DFT results

Task: estimate the r2SCAN ΔSCF on r2SCAN+rVV10 geometries result for a surface Hf atom (bonded to 6 O, and to O of the adsorbate; 1.2 Å below the adsorbate-free surface's top heavy atom) beside reacted H2O (split into OH (on Hf) and H (on O)) on bare m-HfO2(-111) surface (at a coverage of 0.76/nm²) (remark: its lab check passed, but had no case like this; other products may be lower; less sure for a transition metal in a compound).
Answer: E_B(Hf 4f7/2) − E_B(substrate Hf 4f7/2) -0.17 eV, Hf 4f7/2 initial-state shift vs. the substrate line -0.35 eV and final-state (screening) contribution to the Hf 4f7/2 binding energy shift from the substrate line 0.18 eV